Simulation summary

When ZrAgAl [P-6m2] (+1.5% uniaxial strain along [0001], other dimensions held) is calculated with HSE06 (remark: without LO-TO splitting), the highest zone-center phonon is 301 cm⁻¹.
When Au2CaSn2 [P21/m] is calculated with PET-OMat-S (machine-learned potential) (remark: without LO-TO splitting), the highest zone-center phonon is 163 cm⁻¹.
We ran PBEsol on Cu3K3P2 [R-3m] (remark: without LO-TO splitting) and found that its highest zone-center phonon is 376 cm⁻¹.
When CsMg2GaSe4 [I-42m] is calculated with HSE06 (remark: without LO-TO splitting), the highest zone-center phonon is 253 cm⁻¹.